[r²SCAN] BaZnOS (P3m1, No. 156), (11-20) facet, 8.0 Å film: surface energy = 0.51 J/m2
[PBEsol] YTaN₂O (Pmc2₁, No. 26), (010) facet, 12.2 Å film: ionization potential = 5.19 eV
[PBEsol] Nb₅Ru (Cmmm, No. 65): formation energy = -0.16 eV/atom
[r2SCAN+D3(BJ)] Rb3AuSn4 (Pmmn), (100) surface, 10.6 Å film: ionization potential = 3.05 eV
[r²SCAN] CaLa2Ni4Ga2 (C2/m) (remark: doubtful: it includes the strain energy of another functional's geometry): formation energy = -0.46 eV/atom
[PBEsol] SrCa₂Zn₂ (I4/mmm, No. 139), (100) facet, 4.9 Å film: surface energy = 0.46 J/m2
[BEEF-vdW] Cs₂ThI₄Br₂ (I4/mmm, No. 139) (remark: doubtful): hole mass (harmonic mean over directions) = 1.213 m_e
[SG4] LaRuGe₃ (I4mm, No. 107), (100) facet, 8.8 Å film: work function = 3.94 eV
[r²SCAN] CaNi₂SiAs (I4mm, No. 107), (100) facet, 7.9 Å film: work function = 4.14 eV
[HISS] SrLa₂Sn₂ (P4/mbm, No. 127): calculated band gap = 0.00 eV
[MACE-MPA-0+D3(BJ) (machine-learned potential)] Cs3RbK2Sb2 (P3m1), Ca substituting for K (site 1 of 2), 1 in 8: substitution energy = -0.58 eV
[HSE06] AuInSn (Cm, No. 8): density of states within about 0.4 eV of the Fermi level = 0.320 states/eV per atom